Computed values

Within DSH, BaAlGaSe4 (Ama2, no. 40) is found to have a calculated band gap E_g of 4.06 eV.
Within PBEsol, RbBa2TaO5 (Immm) is found to have a mean atomic volume of 17.5 Å³/atom.